When the reaction [C11H19O2]* + Mo(CO)6 → [C11H19O2]Mo(CO)5* + CO at a full inhibitor layer of 2,2,6,6-tetramethyl-3,5-heptanedione (enol) (bound by Hthd + NH2* → C11H19O2* + NH3; 1.7 per nm²), less one molecule per cell, on NH2/NH-terminated amorphous Si3N4 (4.3 NH2/nm², 4.3 NH/nm²) (1.16 nm² surface unit cell, gas-phase pressure of 10 Pa) is calculated with transition-state theory on HSE06-D3(BJ)//r2SCAN+rVV10 (remark: not checked against measurements; its edge-sharing tetrahedra may be unusually reactive; one patch of a glass that a learned potential made; the reference layer relaxed to a lower form; the slab has a lower form; with estimated vibrations), the log10 of the first-order rate constant for reaction of the adsorbed species, in s⁻¹, at 250 °C is -4.9.
When the reaction [C5H7O2]* + Mo(cht)(CO)3 → [C5H7O2]Mo(cht)(CO)2* + CO (Mo(cht)(CO)3 = tricarbonyl(cycloheptatriene)molybdenum) at a full inhibitor layer of acetylacetone (enol) (bound by Hacac → C5H7O2* + ½ H2; 2.7 per nm²) on W (110), bare (1.48 nm² surface unit cell, gas-phase pressure of 10 Pa) is calculated with transition-state theory on optB88-vdW//r2SCAN+rVV10 (remark: not checked against measurements; a spectator ligand has slipped on or left its metal; from a constrained structure, not a true saddle; with estimated vibrations), the log10 of the first-order rate constant for reaction of the adsorbed species, in s⁻¹, at 250 °C is -13.2.
When the reaction O-H* + HfCp2Cl2 → O-Hf(C5H5)Cl2* + CpH (HfCp2Cl2 = dichlorobis(cyclopentadienyl)hafnium) at a full inhibitor layer of aniline (bound by aniline + OH* → C6H6N* + H2O; 4.2 per nm²) on amorphous HfO2 with 6.7 OH per nm² (1.19 nm² cell, gas at 10 Pa) is calculated with transition-state theory on ωB97M-V//r2SCAN+rVV10 (remark: not checked against measurements; from a constrained structure, not a true saddle; one patch of a glass that a learned potential made; with estimated vibrations), the log10 of the first-order rate constant for reaction of the adsorbed species, in s⁻¹, at 250 °C is -42.2.
We ran transition-state theory on rev-vdW-DF2//r2SCAN+rVV10 on the reaction Ru(EtCp)(NC4H4) → Ru(EtCp)* + NC4H4* (Ru(EtCp)(NC4H4) = (ethylcyclopentadienyl)(pyrrolyl)ruthenium) at a full inhibitor layer of butanethiol (bound by BuSH → C4H9S* + ½ H2; 5.7 per nm²) on Ru (0001), bare (1.57 nm² surface unit cell, gas-phase pressure of 10 Pa) (remark: not checked against measurements; from a constrained structure, not a true saddle; the inhibitors move aside, over an unknown barrier; with estimated vibrations) and found that its log10 of the first-order rate constant for reaction of the adsorbed species, in s⁻¹, at 250 °C is -44.2.
We ran transition-state theory on rev-vdW-DF2//r2SCAN+rVV10 on the reaction MoO2Cl2 → MoO2Cl* + Cl* at a full inhibitor layer of N,N-dimethylaniline (bound by PhNMe2 → C8H10N* + ½ H2; 2.0 per nm²), less one molecule per cell, on bare Mo(110) (1.54 nm² cell, gas at 10 Pa) (remark: not checked against measurements; a lower path may exist; from a constrained structure, not a true saddle; its electronic state is in doubt; the top may be a constrained point on the way into the layer; with estimated vibrations) and found that its log10 of the first-order rate constant for reaction of the adsorbed species, in s⁻¹, at 400 °C is -12.7.
We ran transition-state theory on HSE06-D3(BJ)//r2SCAN+rVV10 on the reaction O-[C8H11O2Si]* + HfCp(NMe2)3 → O-Hf(C5H5)(NMe2)2* + [C8H11O2Si]NMe2 (HfCp(NMe2)3 = (cyclopentadienyl)tris(dimethylamido)hafnium) at a full inhibitor layer of trimethoxy(phenyl)silane (bound by SiPh(OMe)3 + H* → SiC8H11O2* + CH4O; 2.1 per nm²), less one molecule per cell, on amorphous SiO2 with 4.1 OH/nm² (1.45 nm² surface unit cell, gas-phase pressure of 10 Pa) (remark: not checked against measurements; an unconfirmed saddle; one patch of a glass that a learned potential made; the reference layer relaxed to a lower form; the slab has a lower form; with estimated vibrations) and found that its log10 of the first-order rate constant for reaction of the adsorbed species, in s⁻¹, at 250 °C is -7.6.
When the reaction Ru(tmm)(CO)3 → Ru(CO)3* + tmm* (Ru(tmm)(CO)3 = tricarbonyl(trimethylenemethane)ruthenium) at a full inhibitor layer of hexanethiol (bound by HexSH → C6H13S* + ½ H2; 6.1 per nm²), less one molecule per cell, on Cu (111), bare (1.48 nm² surface unit cell, gas-phase pressure of 10 Pa) is calculated with transition-state theory on optB88-vdW//r2SCAN+rVV10 (remark: not checked against measurements; a surface atom is drawn up, over an unknown barrier; from a constrained structure, not a true saddle; with estimated vibrations), the log10 of the first-order rate constant for reaction of the adsorbed species, in s⁻¹, at 250 °C is -25.4.
We ran transition-state theory on HSE06-D3(BJ)//r2SCAN+rVV10 on the reaction MoCl5 → MoCl4* + Cl* at a full inhibitor layer of aniline (bound by aniline + OH* → C6H6N* + H2O; 3.9 per nm²) on amorphous Ta2O5 with 4.7 OH/nm² (1.27 nm² surface unit cell, gas-phase pressure of 10 Pa) (remark: not checked against measurements; from a constrained structure, not a true saddle; its electronic state is in doubt; one patch of a glass that a learned potential made; the adsorbed precursor is ionized, so this holds only at about one per cell; the constraint may raise the top; the slab has a lower form; with estimated vibrations) and found that its log10 of the first-order rate constant for reaction of the adsorbed species, in s⁻¹, at 400 °C is -2.2.
When the reaction O-H* + MoCl5 → O-MoCl4* + HCl at a full inhibitor layer of isopropanol (bound by iPrOH + OH* → C3H7O* + H2O; 3.6 per nm²), less one molecule per cell, on amorphous Al2O3 with 7.2 OH/nm² (1.11 nm² surface unit cell, gas-phase pressure of 10 Pa) is calculated with transition-state theory on HSE06-D3(BJ)//r2SCAN+rVV10 (remark: not checked against measurements; one patch of a glass that a learned potential made; the slab has a lower form; with estimated vibrations), the log10 of the first-order rate constant for reaction of the adsorbed species, in s⁻¹, at 400 °C is 7.9.
We ran transition-state theory on optB88-vdW//r2SCAN+rVV10 on the reaction O-H* + Ru(EtCp)2 → O-Ru(EtCp)* + EtCpH (Ru(EtCp)2 = bis(ethylcyclopentadienyl)ruthenium) at a full inhibitor layer of (dimethylamino)trimethylsilane (bound by SiMe3(NMe2) + H* → SiC3H9* + C2H7N; 2.5 per nm²), less one molecule per cell, on native-oxide model for ruthenium consisting of a disordered RuO2 layer on Ru(0001) with 3.8 OH per square nanometre (1.57 nm² surface unit cell, gas-phase pressure of 10 Pa) (remark: not checked against measurements; an unconfirmed saddle; its electronic state is in doubt; one patch of a glass that a learned potential made; with estimated vibrations) and found that its log10 of the first-order rate constant for reaction of the adsorbed species, in s⁻¹, at 250 °C is -9.0.
We ran transition-state theory on rev-vdW-DF2//r2SCAN+rVV10 on the reaction [C4H9S]* + Mo(NMe2)4 → NMe2* + [C4H9S]Mo(NMe2)3 (Mo(NMe2)4 = tetrakis(dimethylamido)molybdenum) at a full inhibitor layer of butanethiol (bound by BuSH → C4H9S* + ½ H2; 5.6 per nm²) on bare TiN(100) (1.78 nm² cell, gas at 10 Pa) (remark: not checked against measurements; from a constrained structure, not a true saddle; its electronic state is in doubt; the reference layer relaxed to a lower form; with estimated vibrations) and found that its log10 of the first-order rate constant for reaction of the adsorbed species, in s⁻¹, at 250 °C is -64.8.
When the reaction CoCp2 → C10H9Co* + H* (by C-H scission; CoCp2 = bis(cyclopentadienyl)cobalt) on Cu2O(100) with a bridging OH density of 5.6 nm⁻², as a model of the native oxide on Cu (1.43 nm² surface unit cell, gas-phase pressure of 10 Pa) is calculated with transition-state theory on HSE06-D3(BJ)//r2SCAN+rVV10 (remark: r2SCAN+rVV10 missed its lab check on sticking probabilities; a higher saddle may lie on the way; with estimated vibrations), the log10 of the first-order rate constant for reaction of the adsorbed species, in s⁻¹, at 250 °C is -1.3.
When the reaction Ti(NMe2)4 → Ti(NMe2)3* + NMe2* (Ti(NMe2)4 = tetrakis(dimethylamido)titanium) on Co (0001), bare (0.84 nm² surface unit cell, gas-phase pressure of 10 Pa) is calculated with transition-state theory on rev-vdW-DF2//r2SCAN+rVV10 (remark: this method missed its lab check on sticking probabilities; crowded by its periodic images; the saddle may be that of another motion), the log10 of the first-order rate constant for reaction of the adsorbed species, in s⁻¹, at 250 °C is 8.0.
When the reaction O-H* + Ru(tmm)(CO)3 → O-Ru(CO)3(tmm·H)* (Ru(tmm)(CO)3 = tricarbonyl(trimethylenemethane)ruthenium) at a full inhibitor layer of (dimethylamino)trimethylsilane (bound by SiMe3(NMe2) + H* → SiC3H9* + C2H7N; 3.0 per nm²) on hydroxylated monoclinic ZrO2(-111), with 4.5 bridging OH per nm² (1.33 nm² cell, gas at 10 Pa) is calculated with transition-state theory on rev-vdW-DF2//r2SCAN+rVV10 (remark: not checked against measurements; from a constrained structure, not a true saddle; with estimated vibrations), the log10 of the first-order rate constant for reaction of the adsorbed species, in s⁻¹, at 250 °C is -28.3.
When the reaction O-H* + GeCl4 → O-GeCl3* + HCl on amorphous Si2N2O surface model with NH2, OH and NH groups at respective areal densities of 1.7, 3.4 and 3.4 nm⁻² (1.18 nm² surface unit cell, gas-phase pressure of 10 Pa) is calculated with transition-state theory on rev-vdW-DF2//r2SCAN+rVV10 (remark: this method missed its lab check on sticking probabilities; includes a surface proton's move; its edge-sharing tetrahedra may be unusually reactive; one patch of a glass that a learned potential made; the slab has a lower form; with estimated vibrations), the log10 of the first-order rate constant for reaction of the adsorbed species, in s⁻¹, at 250 °C is 6.7.